First-principles data

We ran HSE06 (relaxed in HSE06) on the Cl dopant at the O site of amorphous Ga-Zn-O with cation ratio Ga:Zn = 1:5 (remark: a learned potential made the glass; not checked against measurements; some of its traps are shallow in r2SCAN, and may ionise in a larger cell) and found that its σ of ε(+1/-1) over sites is 0.44 eV.
When H at an interstitial site in amorphous In-Ga oxide (In:Ga = 1:2 at. ratio) is calculated with HSE06 (remark: a learned potential made the glass; not checked against measurements; the RPA puts such levels lower in energy), the site-to-site standard deviation of the charge transition level ε(+1/-1) with the -1 state restricted to the hydride is 0.20 eV.
We ran HSE06 on interstitial H in amorphous InGaZnO4 of low density (5.24 g/cm³) (remark: a learned potential made the glass; not checked against measurements; the RPA puts such levels lower in energy) and found that its site-to-site standard deviation of the charge transition level ε(+1/-1) with the -1 state restricted to the hydride is 0.19 eV.
We ran DD-PBE0 on H_i defect in amorphous In-Ga-Zn oxide, cation ratio In:Ga:Zn = 3:1:1 (remark: a learned potential made the glass; not checked against measurements) and found that its site-to-site standard deviation of the charge transition level ε(+1/-1) with the -1 state restricted to the hydride is 0.17 eV.